Calculated properties

Compound  Space group  System  Method  Remark  Common logarithm of the equilibrium pair formation constant at 100 °C (pairs over the product of unbound solutes, each normalised per host atom, at infinite dilution)  Common logarithm of the equilibrium pair formation constant at 400 °C (pairs over the product of unbound solutes, each normalised per host atom, at infinite dilution)
CuAl₂  #140  Ru_Cu-O_i pair, θ phase, 96-atom host supercell  RPBE on rescaled r2SCAN geometries  not checked against measurements; may not be converged with the k-mesh; only an order of magnitude, with no vibrational entropy  3.1  2.4
NiSi  #62  As–N complex, with As substituting for Si and N sitting off-center in the Ni vacancy,, MnP prototype, 96 atoms in the defect-free supercell  RPBE on rescaled r2SCAN geometries  not checked against measurements; may include binding to the vacancy beside N; the interaction reaches far, so further shells and periodic images may matter; only an order of magnitude, with no vibrational entropy  4.0  2.6
Cu  Fm-3m  W-W pair (W on Cu's site), 108-site supercell  PBEsol on rescaled r2SCAN geometries  not checked against measurements; the interaction reaches far, so further shells and periodic images may matter; only an order of magnitude, with no vibrational entropy  14.2  8.2